First-principles data

Crystal & Space group & Theory & Remark & Formation energy [eV atom⁻¹] & experimental value \\
\hline
BiSbS3 & C2/m, #12 & r²SCAN+D3(BJ) & - & -0.38 & - \\
VMoSTe3 & P3m1, #156 & rVV10 & - & -0.34 & - \\
tetragonal germanium(IV) oxide & - & GGA-PBE & doubtful: it includes the strain energy of another functional's geometry & -1.59 & formation enthalpy = -2.0045 eV/atom (crII, 298.15 K) \\
Ca2BiTaO6 & I4/m, #87 & GGA-PBE & doubtful: it includes the strain energy of another functional's geometry & -2.46 & - \\
kesterite Cu2HgSnSe4 & - & SevenNet-l3i5 (machine-learned potential) & - & -0.28 & - \\
CuSiO3 (copper(II) metasilicate) & Imm2, #44 & SevenNet-0 (machine-learned potential) & - & -1.69 & - \\
PbRuN2 & R3m & r²SCAN+rVV10 & doubtful: it includes the strain energy of another functional's geometry & 0.49 & - \\
BaSrZr2O6 & Fm-3m & GGA-PBE & - & -3.40 & - \\